[r2SCAN+rVV10] α-cristobalite SiO2(101) with 4.9 single silanols per nm², reaction La-O-H* + AlMe3 → La-O-AlMe2* + CH4 (next cycle's ligand exchange; following O-H* + LaCp3 → O-La(C5H5)2* + CpH and then O-La(C5H5)2* + H2O → O-La(C5H5)(OH)* + CpH and then O-La(C5H5)(OH)* + H2O → O-La(OH)2* + CpH; the grafted La is bonded to two O and two OH of the surface), 1.63 nm² cell (remark: the starting surface has a lower form; charges from the smooth valence density): Bader charge of the reacting O atom at the transition state = -1.43 e, Bader charge of the reacting H atom at the transition state = 0.43 e, Bader charge of the reacting Al atom at the transition state = 2.34 e, Bader charge of the reacting C atom at the transition state = -0.59 e